ScZnAl (Immm) / DFT-r2SCAN / site-projected magnetic moment of Sc 0.09 Bohr magnetons
La3Pt2Zn2Ge4 (Immm, No. 71) / DFT-r2SCAN / average volume of lanthanum atoms by Bader partitioning 21.8 Å3 / average volume of platinum atoms by Bader partitioning 26.2 Å3 / average volume of zinc atoms by Bader partitioning 16.2 Å3 / average volume of germanium atoms by Bader partitioning 21.4 Å3
Y2PdAl3 (P6_3/mmc, No. 194) / DFT-r2SCAN / first-neighbor distance r(Pd–Al) 2.72 Å / first-neighbor distance r(Y–Al) 3.21 Å
Nb3C2S (P6_3/mmc, No. 194) / DFT-r2SCAN / interband contribution to ε2 at 3 eV 9.4 / interband contribution to ε2 at 5 eV 9.3
CsCrSnF6 (Cm, No. 8) / r2SCAN+U shifted to the HSE06 gap / refractive index in the long-wavelength limit 1.59 / high-frequency relative permittivity 2.53 / refractive index n (λ = 589 nm) 1.61 / birefringence Δn at long wavelengths 0.049 / birefringence value (Δn) at λ = 589 nm 0.053 / V-number 44
La5Sn (Cmmm, No. 65) / DFT-r2SCAN / d ln μ/d ln V of the magnetic moment μ 16.7 / B 32.4 GPa
C10H9F2N3O (P-1) / r2SCAN+rVV10 shifted to the HSE06 gap / direct-transition absorption onset at α = 1 × 10⁴ cm⁻¹ 4.62 eV / computed offset of the absorption onset above the band gap 0.01 eV / direct-transition absorption onset at α = 10 × 10⁴ cm⁻¹ 4.75 eV / direct contribution to the absorption coefficient at 589 nm 0.00 per μm / η_max of an ideal 0.5 μm thick solar cell (direct transitions only) 0.0 %
Rb3K3PuBr8 (R-3m) / r2SCAN+rVV10 / in-plane electron effective mass m*ab 0.39 m₀ / effective mass of electrons along the crystallographic c axis 0.40 m₀
C14H17NO2S3 (P-1, No. 2) / r2SCAN+rVV10 / 2p orbital population per C atom (occupied states) 2.9 / barycentre of the filled part of the C 2p band referenced to the valence band edge Ev -4.90 eV / 1s orbital population per H atom (occupied states) 0.7 / barycentre of the filled part of the H 1s band referenced to the valence band edge Ev -5.26 eV / 2p orbital population per O atom (occupied states) 4.8 / barycentre of the filled part of the O 2p band referenced to the valence band edge Ev -4.08 eV
La3Ru2In3 (C2/m) / DFT-r2SCAN / La 5d partial density of states at the Fermi level per eV per La atom 0.35 / La 4f partial density of states at the Fermi level per eV per La atom 0.072 / Ru 4d partial density of states at the Fermi level per eV per Ru atom 0.62 / In 5s partial density of states at the Fermi level per eV per In atom 0.050 / In 5p partial density of states at the Fermi level per eV per In atom 0.34
KIrAsO6 (P312, No. 149) / DFT-r2SCAN / 3p orbital population per K atom (occupied states) 6.0 / barycentre of the filled part of the K 3p band referenced to the valence band edge Ev -11.21 eV / 5d orbital population per Ir atom (occupied states) 6.1 / barycentre of the filled part of the Ir 5d band referenced to the valence band edge Ev -4.69 eV / 4s orbital population per As atom (occupied states) 0.7 / barycentre of the filled part of the As 4s band referenced to the valence band edge Ev -9.43 eV
MgPt2In (Pmm2) / DFT-r2SCAN / plasma frequency ωp 7.15 eV / r.m.s. Fermi speed 11.4 ×10⁵ m/s / ρ0λ product 11.1 ×10⁻¹⁶ Ω m² / minimum plasma frequency 5.78 eV / max. plasma freq. 7.84 eV / product of bulk resistivity and mean free path (ρ0λ) along the optimal axis 9.27 ×10⁻¹⁶ Ω m²
C13H13Cl3N2OPt (P-1, No. 2) / r2SCAN+rVV10 / first-neighbor distance r(H–C) 1.08 Å / first-neighbor distance r(C–O) 1.23 Å / first-neighbor distance r(N–C) 1.33 Å / first-neighbor distance r(N–Pt) 2.03 Å / first-neighbor distance r(Pt–Cl) 2.32 Å
Tm5Sb3 (P6_3/mcm, No. 193) / r2SCAN+rVV10 / average volume of thulium atoms by Bader partitioning 19.5 Å3 / average volume of antimony atoms by Bader partitioning 35.9 Å3
Ti4CSb2P (P-3m1, No. 164) / DFT-r2SCAN / Ti 3d partial density of states at the Fermi level per eV per Ti atom 0.99 / C 2p partial density of states at the Fermi level per eV per C atom 0.11 / Sb 5s partial density of states at the Fermi level per eV per Sb atom 0.019 / Sb 5p partial density of states at the Fermi level per eV per Sb atom 0.49 / P 3p partial density of states at the Fermi level per eV per P atom 0.13
LaYAg2 (P4/mmm, No. 123) / DFT-r2SCAN / atomic volume 26 Å³/atom